When Ir₃LuBa₄O₁₂ (space group R3̄m) is calculated with r²SCAN, the magnetic moment per atom is 0.00 μ_B/atom.

When TiNb2S4 (space group C2/m) is calculated with r²SCAN, the magnetic moment per atom is 0.16 μ_B/atom.

We ran r2SCAN+U+rVV10 on CoRb₂I₄ (space group P2₁/m) and found that its magnetic moment per atom is 0.00 μ_B/atom.

When Lu₂EuS₃ (space group P3̄m1) is calculated with r²SCAN, the magnetic moment per atom is 1.17 μ_B/atom.

When TaCeO₄ (space group I4₁/a) is calculated with r2SCAN+U, the magnetic moment per atom is 0.17 μ_B/atom.

When Bi₃GdO₄Br₄ (space group P4mm) is calculated with r2SCAN+rVV10, the magnetic moment per atom is 0.00 μ_B/atom.

When Ba2CuMgCr2F14 (space group C2/c) is calculated with r2SCAN+U, the magnetic moment per atom is 0.25 μ_B/atom.

When CuSnF5 (space group C2/c) is calculated with r²SCAN, the magnetic moment per atom is 0.00 μ_B/atom.

When GaRhTi (space group P6̄2m) is calculated with r²SCAN, the magnetic moment per atom is 0.00 μ_B/atom.

We ran r2SCAN+U on CaNiF4 (space group I4/mcm) and found that its magnetic moment per atom is 0.33 μ_B/atom.

When Co₆MoV (space group P4/mmm) is calculated with r²SCAN, the magnetic moment per atom is 0.34 μ_B/atom.

When Ni₃CoP₂ (space group Ibam) is calculated with r²SCAN, the magnetic moment per atom is 0.00 μ_B/atom.

When NbRb₂I₅Br (space group I4mm) is calculated with r2SCAN+rVV10, the magnetic moment per atom is 0.00 μ_B/atom.

We ran r²SCAN on VTi₃Ge₂C₂ (space group P3m1) and found that its magnetic moment per atom is 0.06 μ_B/atom.

We ran r2SCAN+rVV10 on NaCa2PbCl8 (space group P2/m) and found that its magnetic moment per atom is 0.00 μ_B/atom.

We ran r2SCAN+U on perovskite ScCeO₃ and found that its magnetic moment per atom is 0.00 μ_B/atom.